Calculated properties

Calculations on a Ga atom (neighbours O at 1.81, 1.82, 1.83 and 1.88 Å; nearest metal Ga at 2.97 Å; 2.27 Å from the defect) at an O vacancy holding one H (charge 0; as H on metal; the missing O was bonded to 3 Ga; nearest metals Ga at 1.8 Å, Ga at 1.9 Å, Ga at 2.3 Å, Ga at 2.9 Å and Ga at 3.3 Å) in amorphous gallium zinc oxide with an atomic Ga:Zn ratio of 5:1 with r2SCAN meta-GGA (remark: not checked against measurements; a learned potential made the glass; this method's Ga and In couplings were 30 to 70% too small in two measured radicals; the isotropic part lacks core polarization; this form is never the stable one in HSE06) yield a ⁶⁹Ga isotropic hyperfine coupling constant of 118 MHz, a ⁶⁹Ga principal hyperfine coupling (smallest in magnitude) of 114 MHz, an intermediate-magnitude principal value of the ⁶⁹Ga hyperfine tensor of 115 MHz and a ⁶⁹Ga hyperfine coupling Azz (largest-magnitude principal value) of 126 MHz.

With LAK on r²SCAN geometries, we obtain for the metal with the most spin at an O vacancy holding one H (charge 0; with one electron trapped on metals) in amorphous Ga-Zn oxide (Ga:Zn = 2:1) (remark: not checked against measurements; a learned potential made the glass; the isotropic part lacks core polarization; such forms are almost never the stable ones; some sites may ionize in a larger cell) an isotropic ⁶⁹Ga hyperfine coupling (mean over 13 sites where that is Ga) of 2269 MHz, an isotropic ⁶⁹Ga hyperfine coupling (lowest of 13 sites where that is Ga) of 1044 MHz, an isotropic ⁶⁹Ga hyperfine coupling (highest of 13 sites where that is Ga) of 3894 MHz and a scatter (1σ) of the isotropic ⁶⁹Ga hyperfine coupling (over 13 sites where that is Ga) of 988 MHz.

With HSE06 on r²SCAN geometries, we obtain for a Ga atom (neighbours O at 1.83, 1.84 and 1.86 Å; nearest metal Ga at 3.06 Å; 1.82 Å from the defect) with the most spin in its sphere at an O vacancy (charge +1; the missing O was bonded to 2 In and 1 Ga; nearest metals Ga at 1.8 Å, In at 2.3 Å, In at 2.4 Å, Ga at 3.2 Å and In at 3.4 Å) in a-InGaZnO₄ at a low density of 5.24 g/cm³ (remark: not checked against measurements; a learned potential made the glass; this method's Ga and In couplings were 30 to 70% too small in two measured radicals; the isotropic part lacks core polarization; this form is never the stable one in HSE06) a ⁶⁹Ga isotropic hyperfine coupling constant of 2153 MHz, a ⁶⁹Ga principal hyperfine coupling (smallest in magnitude) of 2082 MHz, an intermediate-magnitude principal value of the ⁶⁹Ga hyperfine tensor of 2086 MHz and a ⁶⁹Ga hyperfine coupling Azz (largest-magnitude principal value) of 2290 MHz.

With HSE06 on r²SCAN geometries, we obtain for a Ga atom (neighbours O at 1.87, 1.92, 1.95, 1.95 and 1.97 Å; nearest metal Ga at 2.87 Å; 4.58 Å from the defect) at an O vacancy (charge +1; the missing O was bonded to 3 Ga; nearest metals Ga at 1.6 Å, Ga at 1.9 Å, Ga at 2.7 Å, Zn at 3.2 Å and Zn at 3.2 Å) in amorphous Ga-Zn oxide (Ga:Zn = 1:1) (remark: not checked against measurements; a learned potential made the glass; this method's Ga and In couplings were 30 to 70% too small in two measured radicals; the isotropic part lacks core polarization; this form is never the stable one in HSE06) a ⁶⁹Ga isotropic hyperfine coupling constant of 25.2 MHz, a ⁶⁹Ga principal hyperfine coupling (smallest in magnitude) of 23.4 MHz, an intermediate-magnitude principal value of the ⁶⁹Ga hyperfine tensor of 23.7 MHz and a ⁶⁹Ga hyperfine coupling Azz (largest-magnitude principal value) of 28.5 MHz.